Q: What does RPBE on r2SCAN geometries give for one impact of a neutral 25 eV Xe atom on TiN(100) surface without adsorbates (normal incidence, impact parameter 1.08 Å to a topmost N and 1.12 Å to Ti at 0.2 Å below the top, T = 0 K, at maximum force on the projectile) (remark: not checked against measurements; one trajectory, not a mean)?
A: The E$_{pot}$ − E$_{pot}$(slab at rest, projectile at ∞) is 11.76 eV.

Task: estimate the PBEsol on r2SCAN geometries result for one impact of a neutral 25 eV Ar atom on β-Si$_{3}$N$_{4}$(0001) (6.0 NH$_{2}$, 6.0 NH per nm²) after NH$_{2}$ → F exchange at 6.0 per nm² (normal incidence, impact parameter 0.14 Å to H (0.7 Å above the top) and 0.53 Å to N (0.2 Å below the top), slab at 0 K, at the instant of peak force on the projectile) (remark: not checked against measurements; one trajectory, not a mean).
Answer: E$_{pot}$ − E$_{pot}$(slab at rest, projectile at ∞) 10.88 eV

Q: What does PBEsol on r2SCAN geometries give for one impact of a neutral 50 eV Ar atom on Cl:Si$_{0.5}$Ge$_{0.5}$(100)-2×1 with one terminal Cl on each of the two atoms of every dimer (incident at 75° from the normal, on a line that passes 1.85 Å from Cl 1.9 Å above the top and 1.08 Å from Cl 2.0 Å above the top, slab at 0 K, at the moment of the greatest force on the projectile) (remark: not checked against measurements; one trajectory, not a mean)?
A: The E$_{pot}$ − E$_{pot}$(slab at rest, projectile at ∞) is 6.34 eV.

Q: What does RPBE on r2SCAN geometries give for one impact of a neutral 25 eV Xe atom on Si(100)-(2×1) with F-saturated dimers (1 F on each dimer Si) (at the instant of maximum force on the projectile, normal incidence onto a 0 K slab, aimed 0.1 Å from the highest Si, flight line 0.59 Å from F (1.5 Å above the top) and 0.10 Å from Si (at the top)) (remark: not checked against measurements; one trajectory, not a mean)?
A: The E$_{pot}$ − E$_{pot}$(slab at rest, projectile at ∞) is 4.68 eV.